At the GGA-PBE level, monoclinic YScGaAlN$_4$ [No. 10] shows a mean distance from Sc to its 6 nearest neighbours of 2.231 Å and a mean distance from Ga to its 6 nearest neighbours of 2.352 Å.

According to GGA-PBE, orthorhombic ZnScGaO$_4$ [No. 74] has a mean distance from Sc to its 6 nearest neighbours of 2.106 Å.

At the GGA-PBEsol level, monoclinic Y$_3$Sc$_2$InN$_6$ [No. 8] shows a mean distance from Sc to its 6 nearest neighbours of 2.293 Å.

At the GGA-PBEsol level, monoclinic YScInAlN$_4$ [No. 6] shows a mean distance from Sc to its 6 nearest neighbours of 2.272 Å and a mean distance from In to its 6 nearest neighbours of 2.297 Å.